Pb$_2$MgSe$_2$Te (I4/mmm)
functional: DFT (PBEsol)
calculated energy gap: 0.30 eV